DFT results

crystal & theory & remark & result \\
\hline
CdF$_2$ (111) [Fm$\bar{3}$m] with a Zr$_2$InN (0001) [P6$_3$/mmc] overlayer & r²SCAN+rVV10 & this method failed a lab check: work of separation & work of separation W$_{sep}$ 2.80 J m⁻² \\
Os (0001)/rock salt-type TaC (110) interface & r²SCAN+rVV10 & - & work of separation W$_{sep}$ 5.29 J m⁻²; interface distance d$_{int}$ 2.09 angstrom \\
Gd$_2$O$_3$ (110) [Ia$\bar{3}$] with a GaN (110) [F$\bar{4}$3m] overlayer & r²SCAN+rVV10 & - & work of separation W$_{sep}$ 1.46 J m⁻²; minimum distance across the interface d$_{min}$ 1.90 angstrom; potential step due to the interface dipole 1.84 eV \\
C2/m MgMoO4(010) on I-42d CuInS2(101) & r²SCAN+rVV10 & - & work of separation W$_{sep}$ 0.372 J m⁻²; minimum distance across the interface d$_{min}$ 2.23 angstrom; potential step due to the interface dipole -0.560 eV \\